## orthorhombic Pd3PtS4 in No. 69
PET-OMAD-S (machine-learned potential) results
vt (polycrystal): 1.689 km/s
Debye temperature ΘD from the average sound velocity: 216.3 K

## orthorhombic Ta3MoAu2 in No. 38
GGA-PBEsol results
vt (polycrystal): 1.956 km/s
Debye temperature ΘD from the average sound velocity: 255.9 K

## rhombohedral Co2GaBiO6 in No. 146
GGA-PBEsol results
remark: not the ground state
vt (polycrystal): 2.650 km/s
Debye temperature ΘD from the average sound velocity: 405.4 K

## triclinic TiNbNi8Ga2 in No. 2
PET-OMat-S (machine-learned potential) results
vt (polycrystal): 2.650 km/s
Debye temperature ΘD from the average sound velocity: 384.3 K

## rhombohedral Mo3PdSe8 in No. 148
SevenNet-l3i5 (machine-learned potential) results
vt (polycrystal): 2.178 km/s
Debye temperature ΘD from the average sound velocity: 268.3 K

## tetragonal LuInV2O8 in No. 82
PET-OMAD-S (machine-learned potential) results
vt (polycrystal): 2.895 km/s
Debye temperature ΘD from the average sound velocity: 433.8 K

## tetragonal SiGeC2 in No. 115
r²SCAN results
vt (polycrystal): 6.219 km/s
Debye temperature ΘD from the average sound velocity: 913.0 K

## cubic La3YSe4 in No. 221
PET-OMAD-S (machine-learned potential) results
vt (polycrystal): 1.701 km/s
Debye temperature ΘD from the average sound velocity: 192.0 K

## monoclinic CaBiS2Br in No. 12
GGA-PBEsol results
vt (polycrystal): 1.942 km/s
Debye temperature ΘD from the average sound velocity: 216.0 K

## orthorhombic molybdenum borocarbide in No. 38
GGA-PBEsol results
vt (polycrystal): 3.907 km/s
Debye temperature ΘD from the average sound velocity: 607.0 K
observed: MoC0.5B0.5 (alloy, orthorhombic, Cmcm): Debye temperature = 536 K (calorimetric, computed per mole of metal atoms only, low-temperature specific heat)

## monoclinic BaSr3Mg2As4 in No. 8
GGA-PBEsol results
vt (polycrystal): 2.388 km/s
Debye temperature ΘD from the average sound velocity: 257.0 K

## orthorhombic Zn5Se2S2Te in No. 44
PET-OMAD-S+D3(BJ) (machine-learned potential) results
vt (polycrystal): 2.328 km/s
Debye temperature ΘD from the average sound velocity: 279.8 K

## cubic Pt4Al7Sn in No. 215
GGA-PBEsol results
vt (polycrystal): 2.128 km/s
Debye temperature ΘD from the average sound velocity: 274.3 K

## YSc2In3S6 in C2/m
GGA-PBEsol results
vt (polycrystal): 2.595 km/s
Debye temperature ΘD from the average sound velocity: 304.0 K

## tetragonal Ta2NbWGe2Si6 in No. 107
GGA-PBEsol results
vt (polycrystal): 4.170 km/s
Debye temperature ΘD from the average sound velocity: 560.4 K

## orthorhombic Cs4Ag2CuAuTe4 in No. 44
GGA-PBEsol results
vt (polycrystal): 1.608 km/s
Debye temperature ΘD from the average sound velocity: 163.0 K

## rhombohedral Al4PAs3 in No. 160
GGA-PBEsol results
vt (polycrystal): 3.476 km/s
Debye temperature ΘD from the average sound velocity: 409.3 K

## MgIr3 in Imm2
GGA-PBEsol results
vt (polycrystal): 2.815 km/s
Debye temperature ΘD from the average sound velocity: 385.3 K

## orthorhombic Cs2SnBrI3 in No. 71
GGA-PBEsol results
vt (polycrystal): 1.113 km/s
Debye temperature ΘD from the average sound velocity: 102.7 K

## orthorhombic ZrRhPdAu in No. 47
SOGGA results
vt (polycrystal): 2.789 km/s
Debye temperature ΘD from the average sound velocity: 369.6 K

## orthorhombic Zr2AuAg in No. 65
HSE results
remark: doubtful: it relaxed to a cell whose proportions differ from the given one's by over 8%
vt (polycrystal): 2.027 km/s
Debye temperature ΘD from the average sound velocity: 251.0 K

## monoclinic FrCsIn2S4 in No. 5
PET-MAD-S 1.6 (machine-learned potential) results
vt (polycrystal): 1.319 km/s
Debye temperature ΘD from the average sound velocity: 133.3 K

## orthorhombic VWCu2 in No. 65
HSE results
vt (polycrystal): 2.432 km/s
Debye temperature ΘD from the average sound velocity: 344.6 K

## Ti4Cd3 in P6/mmm
GGA-PBEsol results
vt (polycrystal): 2.678 km/s
Debye temperature ΘD from the average sound velocity: 339.8 K